- DyPdAuSi2 (I-4m2): r²SCAN (remark: 4f moments left out) net magnetization 0.00 Bohr magnetons per atom
- tetragonal copper(I) tetrabromoaluminate (P-42c): r²SCAN net magnetization 0.00 Bohr magnetons per atom
- Y3Zr7Si6 (P-62m): r²SCAN net magnetization 0.00 Bohr magnetons per atom
- tetragonal KPbOF (P4/nmm): r2SCAN+rVV10 net magnetization 0.00 Bohr magnetons per atom
- TlPb2Cl4F3 (C2/m): r2SCAN+rVV10 net magnetization 0.00 Bohr magnetons per atom
- tetragonal strontium gallium tantalate (I4/m): r²SCAN net magnetization 0.00 Bohr magnetons per atom
- monoclinic calcium hydrogen phosphate (C2): PBEsol net magnetization 0.00 Bohr magnetons per atom
- K2BiF5 (Cmcm): r²SCAN net magnetization 0.00 Bohr magnetons per atom
- CaSn2Cl6 (R-3m): r2SCAN+rVV10 net magnetization 0.00 Bohr magnetons per atom
- cubic samarium dititanate (Fd-3m): r²SCAN (remark: 4f moments left out) net magnetization 0.00 Bohr magnetons per atom
- tetragonal ZrOSe (P4/nmm): r²SCAN net magnetization 0.00 Bohr magnetons per atom
- trigonal Cd2I3 (P-3m1): r2SCAN+rVV10 net magnetization 0.00 Bohr magnetons per atom
- monoclinic PbSnO4 (P2/c): r2SCAN+rVV10 net magnetization 0.00 Bohr magnetons per atom
- LaRhSi2As (I4mm): r²SCAN net magnetization 0.00 Bohr magnetons per atom
- orthorhombic LaTi6Rh3 (Cmcm): r²SCAN net magnetization 0.00 Bohr magnetons per atom
- hexagonal platinum monoboride (P6_3/mmc): r²SCAN net magnetization 0.00 Bohr magnetons per atom